Computed values

r2SCAN on HSE06 geometries predicts that Nb on Hf's site next to S on O's site in monoclinic HfO2 (space group P21/c) (charge 0, spin 1/2, on the O site with 3 Hf at a mean 2.08 Å, about C1 symmetry, nucleus: Hf with 7 O at 2.04 to 2.25 Å, 3.35 Å from the atom with the most spin) (remark: hardly checked against measurements for such a metal; the isotropic part lacks core polarization) has an isotropic ¹⁷⁷Hf hyperfine coupling a of 15.7 MHz and an axial ¹⁷⁷Hf hyperfine coupling b (A∥ = a + 2b) of -0.37 MHz.

DD-PBE0 on HSE06 geometries gives the complex formed by Hf-site Y and Zr-site La in ordered Hf₀.₅Zr₀.₅O₂ (space group Pc, no. 7) (polar orthorhombic phase, Hf and Zr in alternate (001) planes, charge -1, spin 1/2, about C1 symmetry, nucleus: Hf with 7 O at 2.01 to 2.34 Å, 2.06 Å from the atom with the most spin) (remark: this charge is never the stable one; the isotropic part lacks core polarization) an isotropic ¹⁷⁷Hf hyperfine coupling a of -23.4 MHz and an axial ¹⁷⁷Hf hyperfine coupling b (A∥ = a + 2b) of -0.99 MHz.